DFT results

Formula  Space group  Method  Average Bader charge of Cd [e]  Average Bader charge of In [e]  Average Bader charge of I [e]
CdIn4I6  P4/mnc  r²SCAN+rVV10  0.86  0.64  -0.57